Formula; Symmetry; Theory; Lowest Γ-point phonon frequency excluding acoustic modes (imaginary reported as negative) [cm⁻¹]
RuNi2Al3; P-3m1; DFT-PBEsol; 156.1